DFT results

Task: estimate the r2SCAN on HSE06 geometries result for a calcium substitutional on gallium next to a manganese substitutional on gallium in wurtzite gallium mononitride (charge -1, spin 2, about Cs symmetry, nucleus: Ga with 4 N at 1.92 to 1.96 Å, 3.21 Å from the atom with the most spin, mean of 2 alike) (remark: the isotropic part lacks core polarization; in a test radical the isotropic part was over 25% off the all-electron value).
Answer: isotropic ⁶⁹Ga hyperfine coupling a 17.6 MHz and axial ⁶⁹Ga hyperfine coupling b (A∥ = a + 2b) 1.05 MHz